Computed values

compound	symmetry	system	functional	remark	density of states N(E) averaged over approximately E_F ± 0.4 eV [states/eV per atom]	spin polarization P close to the Fermi level [%]	cell spin magnetic moment [Bohr magnetons]	largest local magnetic moment (spin contribution) [Bohr magnetons]
W3Mo3Cr2N8	P3m1	Sb substituting for Mo (site 3 of 3), 11.1% Sb	HSE12	doubtful: the cells may be in different spin or electronic states, so their differences needn't come from the stated change	0.194	-11.60	16.2	2.744